## HoAgTe2 (P-421m)
hybrid DFT (HSE06) results
remark: 4f levels left out
calculated VBM–CBM gap: 1.46 eV

## La4Ti3O12 (R-3, no. 148), S interstitial (S_i)
r2SCAN, against HSE06's band edges results
donor level below the CBM: 1.78 eV
acceptor energy level EA measured from the top of the valence band: 3.29 eV
distance of the deepest charge transition level from the closer band edge: 2.23 eV